Q: What does HSEsol give for Ca2CuO3 [No. 71]?
A: The electronic density of states near the Fermi level (within about 0.4 eV) is 0.097 states/eV per atom.

Q: What does r2SCAN meta-GGA give for a neutral Zr-on-Mo antisite (site 1 of 3) in Zr2TiMo3N6 [P312] (36-atom cell, from the pure elements)?
A: The defect formation enthalpy ΔH_f is -2.2 eV.

Q: What does r2SCAN meta-GGA give for the TaMn4Al3 (110) surface [No. 123] (8.5 Å slab)?
A: The avg. NN distance r_NN is 2.608 Å, the z_max − z_min of the slab's atomic positions is 7.495 Å and the minimum nearest-neighbour distance is 2.580 Å.

Task: estimate the r2SCAN+rVV10 result for the (110) surface of Fe2Al [I41/amd] (6.3 Å film) (remark: doubtful: it includes the strain energy of another functional's geometry).
Answer: surface formation energy 2.5 J/m2

Q: What does DFT (PBEsol) give for the Al3PAsSb (110) surface [No. 20] (11.0 Å slab)?
A: The surface formation energy is 1.1 J/m2.

Task: estimate the DD-RSH-CAM result for a neutral Sc-on-Y antisite in Y2Sc3InN6 [P2/m] (24-atom cell).
Answer: theoretical largest E_g near the Fermi energy 1.783 eV and theoretical energy gap between occupied and unoccupied states 1.783 eV

Q: What does BEEF-vdW give for a neutral Ru vacancy (site 2 of 2) in Zr2Ru3PdSi3 [Amm2] (36-atom cell, from the pure elements) (remark: doubtful: it includes the strain energy of another functional's geometry)?
A: The defect formation enthalpy ΔH_f is 1.6 eV.

Q: What does DFT (PBEsol) give for Mo6Cr7 [No. 166]?
A: The electronic density of states near the Fermi level (within about 0.4 eV) is 1.133 states/eV per atom.

Task: estimate the PBEsol+SOC result for the neutral point defect Re_i in MgAcReO6 [No. 149] (periodic cell with 27 atoms) (remark: doubtful: the moment doesn't fit the electron count, so bands are partly filled on this k-mesh).
Answer: net spin magnetisation per cell 0.895 μB, maximum local spin moment 0.603 μB and maximum absolute m_orb over all atomic sites 0.096 μB

Q: What does PET-OMAD-S (machine-learned potential) give for the (10-11) surface of Pd3Te4 [R-3m] (3.5 Å film)?
A: The surface formation energy is 0.5 J/m2.

Task: estimate the r2SCAN meta-GGA result for Ca2YAg [No. 99].
Answer: electronic density of states near the Fermi level (within about 0.4 eV) 0.988 states/eV per atom

Q: What does MACE-MPA-0 (machine-learned potential) give for O substituting for S (next to 1 In, 1 Mg and 2 Sc) in MgScInS4 [Imma] (1 in 16)?
A: The substitution energy E_sub is -1.6 eV.